KLaCr2O8 in P21/c was studied in r2SCAN+U, where its density equals 3.79 g/cm^3 and its formation energy with respect to competing phases equals -48 meV/atom.
KTeS3 in P-1 was studied in r²SCAN, where its cell volume per atom equals 29.9 Å³ per atom.
Ta7S12 in C2/m was studied in r2SCAN+rVV10 (remark: the magnetic order is undecided), where its magnetization M equals 0.00 μB/atom.
NbFeB3 in Cmcm was studied in r²SCAN, where its magnetization M equals 0.00 μB/atom.
Within the study of a defect (r2SCAN, against HSE06's band edges), interstitial Mg in cubic SrTiO3 in Pm-3m is found to have a formation energy of the defect with the Fermi level at mid-gap, under growth conditions that favour it of 0.44 eV and an interstitial formation energy at mid-gap (elemental reference) of -0.12 eV.
Sr5In2Bi6 in Pbam was studied in r2SCAN+rVV10, where its magnetization M equals 0.00 μB/atom.
Within r²SCAN, Ta5Si3N in P63/mcm is found to have a bulk modulus B of 241 GPa.
The (10-11) surface plane of Zr5Sn2C3 in R-3m was studied in GGA-PBEsol, where its specific surface energy equals 2.05 J/m2.